DFT results

formula; space group; theory; ρ [g/cm3]; energy above the lowest-energy combination of other phases [meV/atom]; crystal binding energy relative to isolated atoms [eV/atom]
monoclinic La₃YO₆; C2/m, monoclinic; r2SCAN; 6.20; 30; 6.99